Task: estimate the r²SCAN+rVV10 result for AlAs (110) grown on cubic GeTe (100).
Answer: work of separation W_sep 0.552 J m⁻², minimum distance across the interface d_min 2.54 Å and interfacial dipole shift 0.323 eV

Task: estimate the r²SCAN+rVV10 result for Ag (100) grown on Ba3Nb2O8 (01-15), coincidence cell 4 (remark: this method failed a lab check: work of separation).
Answer: work of separation W_sep 0.731 J m⁻²

Task: estimate the r²SCAN+rVV10 result for bcc W (100) grown on Gd2Ti2O7 (100) (remark: this method failed a lab check: work of separation).
Answer: work of separation W_sep 2.04 J m⁻²

Task: estimate the r²SCAN+rVV10 result for I41/amd YSi2(001) on Fddd Sc2Se3(001) (remark: this method failed a lab check: work of separation).
Answer: work of separation W_sep 0.525 J m⁻²

Task: estimate the r²SCAN+rVV10 result for rhombohedral MoS2 (0001) grown on MoSe2 (0001).
Answer: work of separation W_sep 0.377 J m⁻², minimum distance across the interface d_min 3.66 Å and interfacial dipole shift 0.137 eV

Task: estimate the r²SCAN+rVV10 result for P-3m1 Rb2PtC2(10-10) on P-3m1 La2O3(01-11).
Answer: work of separation W_sep 0.275 J m⁻², minimum distance across the interface d_min 2.76 Å and interfacial dipole shift -0.759 eV

Task: estimate the r²SCAN+rVV10 result for Fm-3m Cu(111) on P63mc ZnS(0001)A (remark: this method failed a lab check: work of separation).
Answer: work of separation W_sep 1.31 J m⁻²

Q: What does r²SCAN+rVV10 give for CdTe (110) grown on ScPtSb (110), coincidence cell 2?
A: The work of separation W_sep is 1.01 J m⁻², the minimum distance across the interface d_min is 2.63 Å and the interfacial dipole shift is 0.0540 eV.